With hybrid DFT (HSE06), we obtain for triclinic Cs3As4OCl6F7 (space group P1, #1) a calculated direct band gap of 5.09 eV, a calculated Eg (with SOC) of 5.08 eV, a theoretical density of 2.72 g cm⁻³ and an energy relative to competing phases of 20 meV per atom.